Simulation summary

1. 2H-AgAlO2 (10-10) surface, 7.5 Å slab: HSE06 mean nearest-neighbor separation 1.928 angstrom, film thickness measured between the outermost atomic centers 7.023 angstrom, min. internuclear distance 1.823 angstrom
2. RuWNiCuAl4 (Fmm2): HSE06 (remark: doubtful: it includes the strain energy of another functional's geometry) E_mix (ref. Ru2NiCuAl4 and W2NiCuAl4, both Pmmm) 27.05 meV/atom
3. HfNi7Mn8 (Fd-3m), far configuration: r²SCAN (remark: doubtful) pair interaction energy E_int (negative values indicate attraction) -0.050 eV
4. CsCl-type VRu, point defect Rh_V, sublattice concentration 1/16: PBEsol average DOS within approximately ±0.4 eV of the Fermi level 1.209 states/eV per atom